Calculated properties

According to DFT-r2SCAN, BaSrZnO3 [Cmcm] has a r2SCAN gap without the coupling of 2.81 eV. According to DFT-r2SCAN, BaLaTcN4 [P2_1/m] has a r2SCAN gap without the coupling of 2.17 eV. At the DFT-r2SCAN level, MgHf2O5 [Cmcm] shows a r2SCAN gap without the coupling of 5.41 eV. According to DFT-r2SCAN, Na2(SH)I [P2_1/m] has a r2SCAN gap without the coupling of 4.21 eV. According to DFT-r2SCAN, BaTiN2 [P4/nmm] has a r2SCAN gap without the coupling of 1.00 eV. At the DFT-r2SCAN level, KBiO2 [C2/c] shows a r2SCAN gap without the coupling of 2.15 eV. At the DFT-r2SCAN level, C10H28N32O8 [P-1] shows a r2SCAN gap without the coupling of 2.56 eV. According to DFT-r2SCAN, SrAg2SiSe2S2 [C2] has a r2SCAN gap without the coupling of 0.83 eV. At the DFT-r2SCAN level, Sr(SH)Br [P63mc] shows a r2SCAN gap without the coupling of 4.31 eV. According to DFT-r2SCAN, Ca4BiAsO [I4mm] has a r2SCAN gap without the coupling of 1.45 eV. At the DFT-r2SCAN level, C20H14CdN16S2 [P-1] shows a r2SCAN gap without the coupling of 2.84 eV. At the DFT-r2SCAN level, NaLiSb2S4 [C2] shows a r2SCAN gap without the coupling of 0.92 eV.